First-principles data

- EtSH adsorbed on bare TiN(111), ending in Ti, undissociated, 1.08 molecules/nm²: rev-vdW-DF2 (remark: at best metastable, as a reacted form is lower in r2SCAN+rVV10) length of the shortest adsorbate-to-surface S-Ti bond 2.44 Å
- organosilicate glass (SiCOH) with CH3/Si = 1/3 (Si30C10O55H30 model), one CO molecule, at the migration bottleneck of one glass model, centred 1.69 Å from the nearest atom before gas insertion, tightest contact 2.41 Å from guest O to host H: transition-state theory on r2SCAN+rVV10 (remark: not checked against measurements; the glass is a bond-switching model; uncertain by an order of magnitude or more; a real film may be far more permeable) decimal logarithm of the permeability P (mol m⁻¹ s⁻¹ Pa⁻¹) of that simulation cell in the dilute-gas limit at 25 °C -21.9, decimal logarithm of the permeability P (mol m⁻¹ s⁻¹ Pa⁻¹) of that simulation cell in the dilute-gas limit at 200 °C -19.3, decimal logarithm of the permeability P (mol m⁻¹ s⁻¹ Pa⁻¹) of that simulation cell in the dilute-gas limit at 400 °C -17.9
- VAl3 (space group I4/mmm), (001) surface, outer planes as cut: Al2/AlV/Al2/AlV at depths of 0.0/2.1/4.1/6.2 Å, axes: 3.8 × 3.8 × 8.3 Å: r2SCAN+rVV10//rev-vdW-DF2 (remark: not checked against measurements) work function 4.31 eV
- CaPd2Si2 (space group I4/mmm), r2SCAN-relaxed structure: LAK ρ₀λ product along a (constant mean free path approximation) 11.0 ×10⁻¹⁶ Ω m², ρ₀λ product along c (constant mean free path approximation) 11.4 ×10⁻¹⁶ Ω m², resistivity-mean free path product ρλ in the constant-λ approximation (from the orientationally averaged conductivity) 11.1 ×10⁻¹⁶ Ω m²
- zinc-blende SiGe (space group F-43m), Y on Si's site, an ordered alloy, charge -1: DFT (r2SCAN) (remark: such values missed their lab check; one k-point can split like atoms by about 0.3 eV) initial-state chemical shift of the germanium 2p binding energy for one atom 1.4 Å from the centre of the defect, referenced to the perfect lattice -0.65 eV, initial-state chemical shift of the germanium 2p binding energy for one atom 3.8 Å from the centre of the defect, referenced to the perfect lattice -0.89 eV, initial-state ΔE_B(Ge 2p) w.r.t. perfect crystal (avg. of 2 atoms at r = 3.9 Å from defect center, lower-valued of 2 site types at this r) -0.92 eV, germanium 2p initial-state chemical shift in binding energy, referenced to the perfect lattice and averaged over the 2 atoms in the higher-valued of 2 distinct sets lying 3.9 Å from the centre of the defect -0.12 eV, Ge 2p binding-energy shift from the defect-free crystal in the initial-state approximation (average of 3 atoms 4.0 Å from the defect center) -0.15 eV
- gas-phase reaction ZnHCl → ZnCl + H: a collision-limit estimate on CCSD(T)//PBE0-D3(BJ) (remark: not checked against measurements) log10 of an upper bound on the high-pressure rate constant in s⁻¹ at 200 °C -21.2, log10 of an upper bound on the high-pressure rate constant in s⁻¹ at 300 °C -14.6, log10 of an upper bound on the high-pressure rate constant in s⁻¹ at 400 °C -10.0
- gaseous C6H6 (SMILES CC1=CC=C[C]1): ωB97M-V//ωB97X-D3(BJ) (remark: not checked against measurements) adiabatic electron affinity EA_ad 1.62 eV
- diamond cubic Si, interstitial cobalt: hybrid DFT (HSE06) (remark: a lower state may be missing; this method missed its lab check) highest thermodynamically stable charge state 1 e, lowest stable charge state q 0.00 e
- nitrogen-on-oxygen substitutional defect in amorphous indium-gallium-zinc oxide (In:Ga:Zn molar ratio of 1:1:2), O site with d(O–Ga) = 1.83 Å and d(O–Zn) = 1.95, 1.97, 2.05 Å in the defect-free cell: HSE06 (relaxed in HSE06) (remark: a learned potential made the glass; not checked against measurements, and a related check on crystals missed; one site in one model) O-vacancy filling reaction energy vs. ½N2 (q_empty = 0, q_filled = -1, E_F at CBM, favorable below zero) -0.03 eV, O-vacancy filling reaction energy vs. ½N2 (q_empty = +2, q_filled = -1, E_F at CBM, favorable below zero) -0.89 eV
- gas-phase dissociative electron attachment e⁻ + AlH3(NCMe) → AlH3⁻ + MeCN, NCMe: acetonitrile: B2GP-PLYP-D3(BJ)//ωB97X-D3(BJ) (remark: not checked against measurements) thermochemical threshold at 0 K 0.60 eV
- gas-phase reaction ZrCp(NMe2)3 → ZrCp(NMe2)2 + NMe2: a collision-limit estimate on ωB97M(2)//PBE0-D3(BJ) (remark: not checked against measurements) log10 of an upper bound on the high-pressure rate constant in s⁻¹ at 200 °C -18.8, log10 of an upper bound on the high-pressure rate constant in s⁻¹ at 300 °C -12.1, log10 of an upper bound on the high-pressure rate constant in s⁻¹ at 400 °C -7.4
- GaAs(110) clean surface, reaction Mg (adatom) + Ga (top layer) → Mg (top layer) + Ga (adatom) (an adatom's exchange into the top layer), slab model with a 1.35 nm² lateral cell: rev-vdW-DF2//r2SCAN+rVV10 (remark: not checked against measurements) reaction energy 0.12 eV, ΔE_r to the product at the lowest-energy site found -0.37 eV
- InGaZnO4 (amorphous, quench rate = 270 K/ps), O atom (bonded to 3 In and 1 Zn at 1.96 to 2.34 Å), melt-quench model no. 1, without defects: LAK on r2SCAN geometries (remark: such values missed their lab check; a learned potential made the glass) ¹⁷O quadrupolar coupling constant C_Q -3.29 MHz
- Mo (space group Im-3m), solute Si on the (110) surface, referenced to substitutional Si on a mid-terrace Mo site in the topmost layer, unreconstructed stepped (5 4 -1) with 11.5 Å terraces and step edges parallel to [1-11], one Si every 8.1 Å along the step direction: DFT-PBEsol (remark: not checked against measurements) site energy for substitution of a step-edge Mo atom -0.24 eV, substitutional site energy at a surface-layer Mo position at the step bottom 0.82 eV, site energy as a step-attached adatom (extra Mo atom referenced to the bulk) 0.19 eV, E_site (solute adatom on the terrace, μ_Mo = E_bulk per atom) 1.00 eV
- a-Si3N4 slab terminated by NH2 (4.3 nm⁻²) and NH (4.3 nm⁻²), TiCl4 adsorbed on a full inhibitor layer of acetylacetone (enol) (bound by Hacac + NH2* → C5H7O2* + NH3; 3.4 per nm²), 1.16 nm² of surface per supercell: optB88-vdW//r2SCAN+rVV10 (remark: not checked against measurements; one patch of a glass that a learned potential made; the slab has a lower form) molecular adsorption energy (negative if bound) -1.09 eV
- AlCl3 adsorbed on α-cristobalite SiO2(101) with 4.9 single silanols per nm², coverage 0.61 per nm², intact: r2SCAN+rVV10 (remark: this method missed its lab check; counts from the monomer, though the vapour can be largely dimers) electronic adsorption energy ΔE_ads, exothermic negative -1.72 eV
- NiAl (space group Pm-3m), Br trapped at a vacancy of Al: PBEsol on rescaled r2SCAN geometries (remark: not checked against measurements; the small cell strains the interstitial, raising its energy; the lone vacancy reconstructs, with one Ni atom moved from its own site to a site of Al) log₁₀(N_vac/N_host) for a trapped Br fraction of 0.5 at T = 100 °C -72.9, log₁₀(N_vac/N_host) for a trapped Br fraction of 0.5 at T = 400 °C -40.2, log₁₀(N_vac/N_host) for a trapped Br fraction of 0.5 at T = 800 °C -25.0
- organosilicate glass (SiCOH) with CH3/Si = 2/3 (Si27C18O45H54 model), one Xe atom, lowest-energy interstitial site of one cell, centre 2.69 Å from the nearest pristine host atom, shortest contact with the host Xe···H 2.98 Å: r2SCAN on r2SCAN+rVV10 geometries (remark: not checked against measurements; the glass is a bond-switching model) solution energy (relative to the free gas, negative if bound) 0.12 eV
- a parallel bilayer of BN sliding from Ab Bc to Ab Ca stacking, under a vertical pressure of 4 GPa, sites lettered from the bottom, anions in capitals: rev-vdW-DF2 (remark: not checked against measurements; sensitive to the choice of valence shells) energy barrier to lateral sliding of the layers 8.98 meV per unit cell, interlayer sliding barrier per unit area 1.648 meV/Å^2, ideal interlayer shear strength 565 MPa
- Sb/h-BN free-standing monolayer with a pentagon-heptagon grain boundary, tilt angle 21.8°, homoelemental B-B bonds (one Sb atom): HSE06+rVV10 on r2SCAN+rVV10 geometries (remark: not checked against measurements) E_a for penetration of the sheet from above, from the landing site 6.28 eV, ΔE‡ for upward passage through the sheet, relative to the landing site on the lower face 6.28 eV
- Ge (space group Fd-3m), one-dimensional strain normal to (100), laterally clamped: RPBE true tensile stress at 36% strain 13.7 GPa, true tensile stress at 39% strain 13.5 GPa
- Si(001)-(2×1)-H surface with the in-plane lattice strained +1.5% from its unstrained value, neutral P atom on Si's site, slab model with a 2.44 nm² lateral cell: r2SCAN+rVV10 (remark: this method missed its lab check) energy change on moving the atom from the ninth to the sixth layer -0.02 eV, segregation energy from the ninth atomic layer to the top atomic layer, with that site's H gone to the gas as ½ H2 (negative if favourable) -0.63 eV
- clean Ru(0001), reaction Ru(dmbd)(CO)3 → Ru(dmbd)(CO)2* + CO* (Ru(dmbd)(CO)3 = tricarbonyl(2,3-dimethylbutadiene)ruthenium) at a full inhibitor layer of aniline (bound by aniline → C6H6N* + ½ H2; 1.9 per nm²), 1.57 nm² of surface per supercell: r2SCAN+rVV10 (remark: not checked against measurements; the top may be a constrained point on the way into the layer) apparent activation energy relative to the separated reactants -0.55 eV
- gaseous Ta(NEtMe)3, name: tris(ethylmethylamido)tantalum: PBE0-D3(BJ)//ωB97X-D3(BJ) (remark: not checked against measurements) vertical ionisation energy (VIE) 4.83 eV, adiabatic ionisation energy 4.62 eV